Computed values

- Ni5Cu (P-6m2), (11-20) surface, 6.1 Å film: HSE06 hybrid DFT total magnetic moment per atom 0.73 μB/atom
- CaSc2Zn9 (C2/m): HISS DOS within ~0.4 eV of E$_F$ 0.365 states/eV per atom
- MgNi$_6$As$_3$P (P-6m2, #187): MACE-MPA-0 (machine-learned potential) bulk elastic modulus 138 GPa
- Zn$_3$Cd$_5$SeTe$_7$ (Pmm2, #25): r2SCAN meta-GGA average volume per atom 31.8 Å^3/atom
- CaIrB (C2/m), (110) surface, 10.9 Å film: r2SCAN+SOC (remark: doubtful: it includes the strain energy of another functional's geometry) surface energy per unit area 1.22 J/m2
- BaO$_3$(010) slab (Aea2, #41), thickness t = 10.7 Å: r2SCAN meta-GGA ionisation energy 4.66 eV
- K2NiF4-type Ba$_2$ZrO$_4$, calcium substituting for zirconium ($\mathrm{Ca_{Zr}}$), 1-in-5 replacement: HSE06 hybrid DFT (remark: doubtful: it includes the strain energy of another functional's geometry) energy of substitution 8.39 eV
- CsLiCdO$_2$ (P-1, #2): DFT (PBEsol) (remark: doubtful: it relaxed to a cell whose proportions differ from the given one's by over 8%) average volume per atom 17.0 Å^3/atom
- Sn$_2$GeSi (Cm, #8), neutral vacancy on the silicon sublattice ($\mathrm{V_{Si}}$) (site 3 of 3), 24 atoms per supercell: r2SCAN meta-GGA avg. 1NN radial relaxation around the defect (+ outward, − inward) -0.253 Å, maximum host-atom displacement 0.495 Å
- Sc$_5$CN$_4$(100) slab (I4/m, #87), thickness t = 10.7 Å: r2SCAN meta-GGA surface energy per unit area 1.89 J/m2
- Ca$_2$PtAu(010) slab (Amm2, #38), thickness t = 7.8 Å: HSE12s DOS within ~0.2 eV of E$_F$ 0.368 states/eV per atom
- Ta$_2$Nb$_5$ (I4/mmm, #139): MACE-MPA-0 (machine-learned potential) second-order elastic constant C$_{11}$ 234.4 GPa, second-order elastic constant C$_{12}$ 137.7 GPa, second-order elastic constant C$_{13}$ 138.6 GPa, second-order elastic constant C$_{33}$ 239.7 GPa, second-order elastic constant C$_{44}$ -6.53 GPa
- ZrCuSi (Pnma, #62): HSE06 hybrid DFT computed energy band gap 0.00 eV
- ScGaAl2N4 (Pm): DFT (PBEsol) orientationally averaged effective hole mass (harmonic average) 3.003 m_0, VRH shear modulus G 80.93 GPa, Young's modulus (Voigt–Reuss–Hill average) 211.0 GPa, ν$_{VRH}$ 0.304, longitudinal wave velocity of the polycrystalline aggregate 8.433 km s⁻¹, transverse wave speed c$_T$ in a polycrystalline solid 4.478 km s⁻¹
- Al5NAs4 (Cm), (010) surface, 3.8 Å film: HISS conduction band minimum below the vacuum level 3.26 eV
- Al$_2$SnI$_2$Br$_4$ (P1, #1): evGW0@r2SCAN (remark: doubtful: the step to a band edge, which was taken from another method's bands, may not hold here) computed energy band gap 4.10 eV
- Mg6S5Se (C222): r2SCAN meta-GGA (remark: doubtful) orientationally averaged effective hole mass (harmonic average) 0.726 m_0
- Y$_4$Os$_2$Ni$_2$SiGe$_7$ (Cm, #8): HSE06 hybrid DFT ΔE$_f$ -0.66 eV per atom
- Bi2SSe2 (Pnma), (010) surface, 8.1 Å film: HSE12 computed direct band gap 2.595 eV
- InAlAsSb (Pmn2$_1$, #31): SG4 (remark: doubtful: it includes the strain energy of another functional's geometry) ΔE$_f$ -0.11 eV per atom
- TiVN (P3m1, #156), neutral vacancy on the nitrogen sublattice ($\mathrm{v_{N}}$), 27-atom cell, chemical potentials of the pure elements: BEEF-vdW (remark: doubtful: it includes the strain energy of another functional's geometry) formation energy E$_f$ 3.64 eV
- germanium telluride (P3m1, #156): vdW-DF-C09 DOS within ~0.2 eV of E$_F$ 0.138 states/eV per atom
- Rb2N3I (P4/mbm), (100) surface, 12.4 Å film: r2SCAN meta-GGA surface energy per unit area 0.18 J/m2
- Sc2MnFeCGe2 (Cm), (010) surface, 5.5 Å film: PET-OMat-S (machine-learned potential) surface energy per unit area 1.86 J/m2
- Ta4Al5 (I4/mmm), (100) surface, 8.8 Å film: HSE06 hybrid DFT (remark: doubtful: it includes the strain energy of another functional's geometry) surface energy per unit area 2.07 J/m2
- two-layer pseudowollastonite (calcium metasilicate), boron substituting for silicon ($\mathrm{B_{Si}}$) (site 1 of 2), 1-in-6 replacement: evGW0@r2SCAN computed ε(lowest unoccupied) − ε(highest occupied) 4.298 eV
- In$_4$PAsSb$_2$ (P3m1, #156), bismuth substituting for arsenic ($\mathrm{Bi_{As}}$), 1-in-4 replacement: HSE06 hybrid DFT (remark: doubtful: it includes the strain energy of another functional's geometry) energy of substitution 0.72 eV
- W$_3$Ge (Pm-3n, #223), neutral vacancy on the germanium sublattice ($\mathrm{V_{Ge}}$), 32-atom supercell, W-rich conditions: r2SCAN meta-GGA formation energy E$_f$ 2.49 eV
- LiTl$_2$TiCl$_6$, (10-10) slab, approximately 12 Å thick, indexed in the unit cell of the ordered structure: DFT (PBEsol) a 5.977 Å, cell parameter along the b axis 6.866 Å, nearest-neighbor distance averaged over all atoms 2.545 Å, vertical distance between the top and bottom atoms 9.819 Å
- CdMn$_2$Br$_6$ (C2/m, #12), free-standing 2D crystal, 2-layer: r2SCAN+rVV10 maximum site-projected spin moment 4.520 μB
- MgZn$_6$Te$_7$ (R3m, #160), neutral vacancy on the zinc sublattice ($\mathrm{V_{Zn}}$) (site 5 of 6), 42-atom cell, chemical potentials of the pure elements: r2SCAN meta-GGA formation energy E$_f$ 2.69 eV
- Ba$_5$Hf$_4$S$_{13}$ (I4/mmm, #139), rubidium substituting for barium ($\mathrm{Rb_{Ba}}$) (site 2 of 3), 1-in-10 replacement: TM (remark: doubtful: the moment doesn't fit the electron count, so bands are partly filled on this k-mesh) net spin magnetic moment per cell 0.547 μB, maximum site-projected spin moment 0.043 μB